DFT results

aqueous [Ce(H2PO2)(H2O)7]²⁺, dodecahedral, doublet, ligand bound by 1 O; ligand, in any protonation state: hypophosphite | B3LYP-D4/C-PCM with 12 explicit outer waters | mean coordination bond length ⟨Ce–O_lig⟩: 2.430 Å | average cerium–water bond length: 2.598 Å | number of solute–H···OH₂ hydrogen bonds to the outer waters: 11 | count of accepted hydrogen bonds from outer-sphere water: 5